Computed values

r2SCAN predicts that monoclinic MgHg2STeSe (space group Cm) has a ΔE_mix vs. P3m1 MgHg2STe2 and P3m1 MgHg2SSe2 of 2.326 meV atom⁻¹.
LDA gives Vac_Ga[0] (site 3 of 5) in monoclinic InGa5AlSb7 (space group Cm) (42-atom cell, from the pure elements) (remark: doubtful: it includes the strain energy of another functional's geometry) a ΔEf of 2.33 eV.
r2SCAN gives Cd2In2O5 (space group R3m) a harmonic average of the effective mass of holes over crystal directions of 1.990 m_0.
vdW-DF2 predicts that Vac_S[0] (site 4 of 4) in monoclinic AgS2 (space group Cc) (36-atom cell, S-rich) (remark: doubtful: it includes the strain energy of another functional's geometry) has a ΔEf of 0.24 eV.
PBEsol predicts that the (10-10) surface of MgLaAu2Zn2 (space group P-3m1) (3.9 Å film) has a D(E) averaged from about 0.2 eV below to about 0.2 eV above EF of 0.614 states/eV per atom.
rev-vdW-DF2 predicts that Ir_W in monoclinic WB (space group C2/c) (1 in 14) has a D(E) averaged from about 0.4 eV below to about 0.4 eV above EF of 0.389 states/eV per atom.
r2SCAN50 predicts that tetragonal Al2SSe2 (space group I41md) has a calculated largest gap near EF of 6.061 eV and a calculated energy gap between occupied and unoccupied states of 6.061 eV.
PBEsol gives Ti_Pt[0] in tetragonal Ti4Pt4GeSi3 (space group I-42m) (24-atom cell) (remark: doubtful: the moment doesn't fit the electron count, so bands are partly filled on this k-mesh) a total spin moment ms of the cell of 3.736 Bohr magnetons and a highest spin magnetic moment among all atomic sites of 1.068 Bohr magnetons.
PBEsol gives the (010) surface of monoclinic IrSiTe (space group P21/c) (6.3 Å film) an EA of 4.66 eV.
PET-OMAD-S (machine-learned potential) gives Pb_Ta in trigonal TaSi2 (space group P3212) (1 in 9) a ΔE_sub of 6.03 eV.
r2SCAN gives the (001) surface of monoclinic SrSeO3 (space group P21/m) (6.2 Å film) a calculated band gap of 4.88 eV.
PBEsol predicts that hexagonal Hf3In (space group P63/mmc) has a K0 of 115 GPa.
Stillinger-Weber (force field) predicts that trigonal HgZn3Se4 (space group P3m1) has an elastic stiffness coefficient c44 of 20.71 GPa, a Hill-averaged Poisson ratio of 0.320, a longitudinal acoustic velocity (polycrystalline average) of 3.932 km/s, a transverse wave speed cT in a polycrystalline solid of 2.023 km/s and a θD from the mean sound velocity of 233.8 K.
PET-OMAD-S (machine-learned potential) predicts that monoclinic Ti3MoC2N2 (space group C2) has a cell volume per atom of 9.7 Å³/atom.
HSE06 predicts that Te_Ga in chalcopyrite AgGaS2 (1 in 8) (remark: doubtful: a hybrid seldom loses a moment, so this one has probably kept a false state from its start) has a calculated largest gap near EF of 1.273 eV, a calculated energy gap between occupied and unoccupied states of 0.000 eV, a total spin moment ms of the cell of 0.000 Bohr magnetons and a highest spin magnetic moment among all atomic sites of 0.000 Bohr magnetons. In experiments on undoped AgGaS2 (I-42d), the band gap is 2.62 eV (298 K).
r2SCAN gives Sn_Te[0] (next to 2 Ca, 3 Sn and 1 Sr) in monoclinic SrCaSn2Te4 (space group P2/m) (32-atom cell) a total spin moment ms of the cell of 2 Bohr magnetons and a highest spin magnetic moment among all atomic sites of 0.444 Bohr magnetons.